TaW7H in Pmm2
functional: DFT-r2SCAN
modulus of rigidity (G): 135 GPa
Young's modulus: 354 GPa

ordered Hf$_{0.5}$Zr$_{0.5}$Co$_{2}$ in F$\bar{4}$3m, compare: unasked
functional: RPBE
V$_{0}$ (RPBE): 14.04 Å³ per atom
RPBE formation energy: -0.315 eV/atom
highest RPBE on-site magnetic moment: 0.82 μ_B

K$_{4}$Ge$_{2}$Os$_{2}$O$_{11}$ in R$\bar{3}$m
functional: DFT-r2SCAN
cell volume per atom: 14 Å³ per atom

Na$_{2}$Li$_{2}$B$_{2}$O$_{5}$ in Cmcm
functional: DFT-HSE06
calculated band gap: 6.3 eV